Computed values

orthorhombic Sc3TiN4 in Cmmm, #65 by DFT (r2SCAN) → net magnetization 0.0 Bohr magnetons per atom
rhombohedral Sc3Hf5N8 in R-3m, #166 by DFT (r2SCAN) → net magnetization 0.0 Bohr magnetons per atom